According to PBE+D3(BJ), Mo1 S4 W1 in P-6m2 has an E_f of -0.98 eV atom⁻¹.